Calculations on Co2TaGa (space group Fm-3m) with GGA-PBE yield a density of 11.59 g/cm³, an energy above competing phases of -71 meV/atom, a cohesive energy of 5.55 eV/atom and a states at Fermi level of 0.22 per eV per atom.
When Te2W (orthorhombic, Pmn21) is measured, the density is 9.43 g/cm³ (298 K). Calculations on 2H-Te2W with r2SCAN+rVV10 yield a density of 9.46 g/cm³, an energy above competing phases of 30 meV/atom and a cohesive energy of 4.55 eV/atom.
With r2SCAN+U+rVV10, we obtain for Br12Mn5 (space group P1, No. 1) a density of 4.39 g/cm³ and a states at Fermi level of 0.15 per eV per atom.
With r²SCAN, we obtain for AsSTh (space group P4/nmm, No. 129) a density of 8.31 g/cm³, a cohesive energy of 5.68 eV/atom and a states at Fermi level of 0.342 per eV per atom.